DFT results

When AlB2 (P6/mmm) (on the lattice of MgB2) is calculated with WC, the density of states within about 0.2 eV of the Fermi energy is 0.145 states/eV per atom.

When Sn<sub>2</sub>NbSe<sub>5</sub>S (Cm, No. 8) is calculated with DFT-LDA, the density of states within about 0.2 eV of the Fermi energy is 0.228 states/eV per atom.

When AuBi (Cmmm, No. 65) (at the lattice parameters of AuIn) is calculated with DFT-LDA, the density of states within about 0.2 eV of the Fermi energy is 0.381 states/eV per atom and the ⟨v<sub>F</sub>⟩ is 12.02 10⁵ m/s.

When Ca<sub>2</sub>SnPbAsP (P4mm, No. 99) ((001)-plane biaxial strain: +3%, cell clamped out of plane) is calculated with HISS, the density of states within about 0.2 eV of the Fermi energy is 0.212 states/eV per atom, the E<sub>strained</sub> − E<sub>unstrained</sub> is 18.26 meV/atom and the average in-plane stress (tensile positive) is 3.282 GPa.

When TaAu<sub>6</sub>Ni<sub>2</sub> (C2/m, No. 12) is calculated with SG4, the density of states within about 0.2 eV of the Fermi energy is 0.409 states/eV per atom.

When ordered Ta<sub>0.5</sub>Nb<sub>0.5</sub>C (P-6m2, No. 187) (at 5 GPa) is calculated with HSE06 hybrid DFT, the density of states within about 0.2 eV of the Fermi energy is 0.282 states/eV per atom and the ⟨v<sub>F</sub>⟩ is 6.815 10⁵ m/s.

We ran HSE06 hybrid DFT on BaPbCoGe<sub>2</sub> (I4mm, No. 107) (at the lattice parameters of BaPbRhGe<sub>2</sub>) and found that its density of states within about 0.2 eV of the Fermi energy is 0.375 states/eV per atom.

We ran r2SCAN meta-GGA on Sc<sub>5</sub>Pt<sub>4</sub>Li (P4/mmm, No. 123) and found that its density of states within about 0.2 eV of the Fermi energy is 0.608 states/eV per atom.

We ran optPBE-vdW on GdCoGa<sub>2</sub> (Cmmm, No. 65) and found that its density of states within about 0.2 eV of the Fermi energy is 0.770 states/eV per atom, its near-E<sub>F</sub> spin polarization is 0.54 % and its highest spin magnetic moment among all atomic sites is 6.780 μB.

When Zr4O2SbS (P-6m2) (+1.5% shear strain between [0001] and [1-100]) is calculated with v2-sregTM, the density of states within about 0.2 eV of the Fermi energy is 0.501 states/eV per atom.

We ran r2SCAN meta-GGA on ScPtCuGa (F-43m, No. 216) and found that its density of states within about 0.2 eV of the Fermi energy is 0.440 states/eV per atom and its ⟨v<sub>F</sub>⟩ is 5.976 10⁵ m/s.

We ran r²SCAN+rVV10 on WInOBr<sub>4</sub> (C2/m, No. 12) (biaxially strained by -1.5% in the (100) plane) and found that its density of states within about 0.2 eV of the Fermi energy is 0.796 states/eV per atom.